Simulation summary

| crystal | symmetry | case | functional | remark | result |
|---|---|---|---|---|---|
| Ni4Ga2AlSi4P | P-42m | (111) surface, sites: 2 | RPA, on RPBE's structures | - | adsorption energy of H in the RPA -0.17 eV; adsorption energy of CO in the RPA -0.33 eV; adsorption energy of H less that of CO in the RPA 0.15 eV |
| Pt2Te | P63/mmc | (0001) surface | RPA, on RPBE's structures | - | adsorption energy of H in the RPA -0.41 eV |
| Cu3Ga | I4/mmm | (112) surface, sites: 1 | RPA, on RPBE's structures | relaxed again to a volume 8% larger than its try's | adsorption energy of H in the RPA -0.34 eV; adsorption energy of S in the RPA -1.24 eV; adsorption energy of H less that of S in the RPA 0.90 eV |
| (001) Zr3S4 surface | Cmmm | sites: 1 | RPA, on RPBE's structures | - | adsorption energy of H in the RPA -0.92 eV |
| (11-20) Pt2Ga3 surface | P-3m1 | sites: 2 | RPA, on RPBE's structures | - | adsorption energy of H in the RPA -0.08 eV; adsorption energy of CO in the RPA -0.59 eV; adsorption energy of H less that of CO in the RPA 0.51 eV |
| (130) Nb2GaSi3 surface | C2 | sites: 1 | RPA, on RPBE's structures | - | adsorption energy of H in the RPA -0.32 eV |
| Cu2TiAl | Fm-3m | (110) surface, sites: 1 | RPA, on RPBE's structures | - | adsorption energy of H in the RPA -0.63 eV |
| (10-10) Rh6Sn5B2 surface | P-62m | sites: 1 | RPA, on RPBE's structures | - | adsorption energy of H in the RPA -0.33 eV |
| NiIrGa3 | P3m1 | (10-10) surface, sites: 1 | RPA, on RPBE's structures | - | adsorption energy of H in the RPA -0.32 eV |
| (100) ScGaO3 surface | C2/m | sites: 1 | the study of adsorption in the RPA (on RPBE's orbitals and r²SCAN's structures) | - | adsorption energy of H in the RPA 2.42 eV |
| (0001) Pt2Nb4N3 surface | R-3m | sites: 1 | RPA, on RPBE's structures | - | adsorption energy of H in the RPA -0.11 eV; adsorption energy of OH in the RPA 0.34 eV; adsorption energy of H less that of OH in the RPA -0.45 eV |
| Pt3Ga2Si4 | C2/m | (11-1) surface | RPA, on RPBE's structures | - | adsorption energy of H in the RPA -0.17 eV; adsorption energy of CO in the RPA -0.02 eV; adsorption energy of H less that of CO in the RPA -0.15 eV |
| (101) L10 PtZn surface | P4/mmm | sites: 1 | RPA, on RPBE's structures | - | adsorption energy of H in the RPA -0.42 eV; adsorption energy of S in the RPA -1.19 eV; adsorption energy of H less that of S in the RPA 0.77 eV |
| (111) Cu3AsTe4 surface | P-43m | sites: 1 | RPA, on RPBE's structures | - | adsorption energy of H in the RPA 0.02 eV |
| (011) NiPt3Zn4 surface | Cmmm | - | RPA, on RPBE's structures | - | adsorption energy of H in the RPA -0.25 eV |
| Ti2ZnN | P-3m1 | (0001) surface, sites: 1 | RPA, on RPBE's structures | - | adsorption energy of H in the RPA -0.11 eV |